First-principles data

We ran r2SCAN with semicore states on a Zn atom (bonded to 4 O at 1.90 to 2.22 Å) in InGaZnO4 (amorphous, low density, 5.24 g/cm³) (pristine, quenched model 7) (remark: such values missed their lab check; a learned potential made the glass) and found that its ⁶⁷Zn quadrupolar coupling constant C_Q is 31.3 MHz. When a Zn atom (bonded to 4 O; 3.57 Å from the defect) at an O vacancy (charge +2; the missing O was bonded to 4 Zn; nearest metals Zn at 2.4 Å, Zn at 2.5 Å, Zn at 2.6 Å, Zn at 2.6 Å and Zn at 3.3 Å) in amorphous indium-zinc oxide (1:3 In:Zn) is calculated with LAK on r2SCAN geometries (remark: such values missed their lab check; a learned potential made the glass; includes a lasting rearrangement of the glass; the sign means little, as η is near 1), the ⁶⁷Zn quadrupolar coupling constant C_Q is 21.0 MHz. We ran HSE06 on r2SCAN geometries on a Zn atom (bonded to 3 O and 1 H; to 4 O without the defect; 1.71 Å from the defect) at an O vacancy holding one H (charge -1; as H on metal; the missing O was bonded to 1 Ga and 2 Zn; nearest metals Ga at 1.8 Å, Zn at 2.0 Å, Zn at 2.6 Å, Zn at 3.2 Å and Zn at 3.7 Å) in amorphous oxide with a metal composition of In:Ga:Zn = 1:1:2 (remark: such values missed their lab check; a learned potential made the glass; it may ionize in a larger cell; metals trap two of the electrons, and in HSE06 such forms are almost never as stable as charge +1; includes a lasting rearrangement of the glass) and found that its ⁶⁷Zn quadrupolar coupling constant C_Q is -23.2 MHz. We ran HSE06 on r2SCAN geometries on a Zn atom (bonded to 4 O at 1.93 to 2.13 Å) in amorphous oxide with a metal composition of In:Ga:Zn = 1:1:4 (pristine, quenched model 1) (remark: such values missed their lab check; a learned potential made the glass) and found that its ⁶⁷Zn quadrupolar coupling constant C_Q is -21.7 MHz. When a Zn atom (bonded to 3 O and 1 H; to 4 O without the defect; 1.77 Å from the defect) at an O vacancy holding one H (charge +1; as H on metal; the missing O was bonded to 2 Ga and 1 Zn; nearest metals Ga at 1.9 Å, Zn at 1.9 Å, Ga at 2.4 Å, Ga at 3.7 Å and Zn at 3.9 Å) in amorphous oxide with a metal composition of In:Ga:Zn = 1:3:2 is calculated with LAK on r2SCAN geometries (remark: such values missed their lab check; a learned potential made the glass), the ⁶⁷Zn quadrupolar coupling constant C_Q is 12.8 MHz. We ran r²SCAN on a Zn atom (bonded to 5 O; 3.62 Å from the defect) at an O vacancy holding one H (charge +1; as H on metal; the missing O was bonded to 1 Ga and 2 Zn; nearest metals Ga at 1.8 Å, Zn at 1.9 Å, Zn at 2.3 Å, Zn at 2.6 Å and Ga at 3.3 Å) in amorphous oxide with a metal composition of In:Ga:Zn = 1:3:6 (remark: such values missed their lab check; a learned potential made the glass) and found that its ⁶⁷Zn quadrupolar coupling constant C_Q is -2.9 MHz and its ηQ is 0.84. We ran HSE06 on r2SCAN geometries on a Zn atom (bonded to 4 O; 3.28 Å from the defect) at an O vacancy holding two H (charge +2; as one H on metal and a hydroxyl; the missing O was bonded to 4 In; nearest metals In at 2.1 Å, In at 2.3 Å, In at 2.6 Å, In at 2.6 Å and In at 3.3 Å) in amorphous oxide with a metal composition of In:Ga:Zn = 4:2:3 (remark: such values missed their lab check; a learned potential made the glass) and found that its ⁶⁷Zn quadrupolar coupling constant C_Q is -19.5 MHz.